Calculated properties

We ran G0W0+BSE on AgAlS2 [R-3m, rhombohedral] and found that its refractive index at 589 nm with excitons is 2.744. As measured, AgAlS2 (chalcopyrite, I-42d) has a refractive index of 2.3. We ran G0W0+BSE on rock-salt MgSe [Fm-3m] (-2% biaxial strain in the (001) plane) and found that its refractive index at 589 nm with excitons is 2.743. Measurements on unstrained MgSe (rock salt, Fm-3m) find a refractive index of 2.44 (at 589 nm).